Simulation summary

amorphous In-Ga-O with In:Ga = 1:5, O atom (bonded to 1 In and 2 Ga; 3.55 Å from the defect) at interstitial H (charge +1; as a hydroxyl; nearest metals Ga at 2.5 Å, Ga at 2.6 Å, In at 2.8 Å, Ga at 2.8 Å and In at 2.9 Å) / HSE06 on r²SCAN geometries (remark: such values missed their lab check; a learned potential made the glass) / quadrupole coupling C_Q of ¹⁷O: 5.96 MHz
amorphous Ga-Zn-O with Ga:Zn = 5:1, O atom (bonded to 2 Ga and 1 Zn; 1.88 Å from the defect) at interstitial H (charge +1; as a hydroxyl; nearest metals Ga at 2.3 Å, Ga at 2.4 Å, Ga at 2.6 Å, Zn at 2.6 Å and Ga at 3.1 Å) / DFT (r2SCAN) (remark: such values missed their lab check; a learned potential made the glass) / quadrupole coupling C_Q of ¹⁷O: 4.94 MHz / field-gradient asymmetry η: 0.46
amorphous In-Zn-O with In:Zn = 1:1, O atom (bonded to 2 In and 1 Zn; 3.62 Å from the defect) at an O vacancy holding one H (charge -1; as H on metal; the missing O was bonded to 3 In; nearest metals In at 2.1 Å, In at 2.2 Å, In at 2.3 Å, Zn at 3.1 Å and Zn at 3.2 Å) / DFT (r2SCAN) (remark: such values missed their lab check; a learned potential made the glass; it may ionize in a larger cell; metals trap two of the electrons, and in HSE06 such forms are almost never as stable as charge +1) / quadrupole coupling C_Q of ¹⁷O: 3.58 MHz / field-gradient asymmetry η: 0.59
amorphous In-Ga-O with In:Ga = 1:1, O atom (bonded to 1 In and 2 Ga; 3.34 Å from the defect) at interstitial H (charge -1; as a hydroxyl; nearest metals Ga at 2.4 Å, In at 2.5 Å, In at 2.6 Å, Ga at 3.1 Å and In at 3.2 Å) / DFT (r2SCAN) (remark: such values missed their lab check; a learned potential made the glass; metals trap two of the electrons, and in HSE06 such forms are almost never as stable as charge +1; includes a lasting rearrangement of the glass) / quadrupole coupling C_Q of ¹⁷O: 6.42 MHz / field-gradient asymmetry η: 0.28
amorphous multicomponent oxide with In, Ga and Zn cations in a mole ratio of 2:3:1, O atom (bonded to 1 In and 2 Ga at 1.84 to 2.21 Å), melt-quench model no. 7, without defects / r²SCAN with semicore states (remark: such values missed their lab check; a learned potential made the glass) / quadrupole coupling C_Q of ¹⁷O: -2.88 MHz
amorphous multicomponent oxide with In, Ga and Zn cations in a mole ratio of 1:1:2, O atom (bonded to 2 Ga and 1 Zn; 3.50 Å from the defect) at an O vacancy with one H 4.8 Å away (charge -1; as H on metal; the missing O was bonded to 1 In and 2 Zn; the metals nearest to the vacant site are In at 1.4 Å, Zn at 2.0 Å, Zn at 2.5 Å, Zn at 3.1 Å and Zn at 3.3 Å) / LAK on r²SCAN geometries (remark: such values missed their lab check; a learned potential made the glass; metals trap two of the electrons, and in HSE06 such forms are almost never as stable as charge +1) / quadrupole coupling C_Q of ¹⁷O: 4.21 MHz
amorphous multicomponent oxide with In, Ga and Zn cations in a mole ratio of 2:1:3, O atom (bonded to 1 In and 2 Zn at 1.89 to 2.14 Å), melt-quench model no. 4, without defects / LAK on r²SCAN geometries (remark: such values missed their lab check; a learned potential made the glass) / quadrupole coupling C_Q of ¹⁷O: 3.17 MHz
amorphous multicomponent oxide with In, Ga and Zn cations in a mole ratio of 2:1:2, O atom (bonded to 3 In and 1 Zn at 1.99 to 2.31 Å), melt-quench model no. 6, without defects / r²SCAN with semicore states (remark: such values missed their lab check; a learned potential made the glass) / quadrupole coupling C_Q of ¹⁷O: 1.76 MHz
amorphous In-Ga oxide (In:Ga = 1:2), O atom (bonded to 3 In at 2.04 to 2.16 Å), defect-free, quenched sample 4 / r²SCAN with semicore states (remark: such values missed their lab check; a learned potential made the glass) / quadrupole coupling C_Q of ¹⁷O: 4.99 MHz
amorphous multicomponent oxide with In, Ga and Zn cations in a mole ratio of 3:2:1, O atom (bonded to 1 In, 1 Ga and 1 Zn; 3.43 Å from the defect) at an O vacancy (charge 0; the missing O was bonded to 1 In and 2 Ga; nearest metals Ga at 1.5 Å, Ga at 1.7 Å, In at 2.7 Å, Ga at 3.3 Å and Zn at 3.6 Å) / HSE06 on r²SCAN geometries (remark: such values missed their lab check; a learned potential made the glass) / quadrupole coupling C_Q of ¹⁷O: 4.34 MHz
amorphous In-Ga-O with In:Ga = 3:1, O atom (bonded to 3 In; 2.44 Å from the defect) at an O vacancy holding two H (charge +2; as one H on metal and a hydroxyl; the missing O was bonded to 3 In and 1 Ga; nearest metals Ga at 2.0 Å, In at 2.1 Å, In at 2.2 Å, In at 2.4 Å and In at 3.6 Å) / HSE06 on r²SCAN geometries (remark: such values missed their lab check; a learned potential made the glass) / quadrupole coupling C_Q of ¹⁷O: 4.19 MHz
amorphous In-Zn-O with In:Zn = 1:5, O atom (bonded to 2 In and 2 Zn; 2.45 Å from the defect) at an O vacancy (charge +2; the missing O was bonded to 1 In and 3 Zn; nearest metals Zn at 2.2 Å, In at 2.3 Å, Zn at 2.3 Å, Zn at 2.5 Å and Zn at 3.3 Å) / DFT (r2SCAN) (remark: such values missed their lab check; a learned potential made the glass) / quadrupole coupling C_Q of ¹⁷O: 2.67 MHz / field-gradient asymmetry η: 0.74
amorphous multicomponent oxide with In, Ga and Zn cations in a mole ratio of 1:1:4, O atom (bonded to 4 Zn; 2.66 Å from the defect) at interstitial H (charge -1; as H on metal; nearest metals In at 1.8 Å, In at 2.1 Å, Zn at 2.2 Å, Zn at 2.4 Å and Zn at 3.2 Å) / DFT (r2SCAN) (remark: such values missed their lab check; a learned potential made the glass; usually not the lowest form at this charge) / quadrupole coupling C_Q of ¹⁷O: 1.53 MHz / field-gradient asymmetry η: 0.26
amorphous In-Ga-Zn oxide (In:Ga:Zn = 4:1:1), O atom (bonded to 2 In and 2 Ga; 2.77 Å from the defect) at an O vacancy with one H 2.6 Å away (charge -1; as H on metal; the missing O was bonded to 3 In and 1 Zn; the metals nearest to the vacant site are Ga at 1.7 Å, In at 1.7 Å, In at 2.5 Å, In at 2.9 Å and Zn at 3.2 Å) / DFT (r2SCAN) (remark: such values missed their lab check; a learned potential made the glass; metals trap two of the electrons, and in HSE06 such forms are almost never as stable as charge +1) / quadrupole coupling C_Q of ¹⁷O: 2.78 MHz / field-gradient asymmetry η: 0.55
amorphous multicomponent oxide with In, Ga and Zn cations in a mole ratio of 5:1:6, O atom (bonded to 1 In, 1 Ga and 2 Zn; 3.42 Å from the defect) at an O vacancy holding one H (charge +1; as H on metal; the missing O was bonded to 4 Zn; nearest metals Zn at 1.9 Å, Zn at 1.9 Å, Zn at 1.9 Å, Zn at 2.2 Å and Ga at 3.4 Å) / LAK on r²SCAN geometries (remark: such values missed their lab check; a learned potential made the glass) / quadrupole coupling C_Q of ¹⁷O: -1.34 MHz
non-crystalline InGaZnO$_{4}$ formed by cooling at 270 kelvin per picosecond, O atom (bonded to 2 In and 1 Zn; 3.49 Å from the defect) at an O vacancy with one H 3.5 Å away (charge -1; as H on metal; the missing O was bonded to 1 In and 3 Zn; the metals nearest to the vacant site are In at 1.6 Å, In at 1.8 Å, Zn at 2.0 Å, Zn at 3.6 Å and In at 3.9 Å) / DFT (r2SCAN) (remark: such values missed their lab check; a learned potential made the glass; metals trap two of the electrons, and in HSE06 such forms are almost never as stable as charge +1; includes a lasting rearrangement of the glass) / quadrupole coupling C_Q of ¹⁷O: 5.37 MHz / field-gradient asymmetry η: 0.86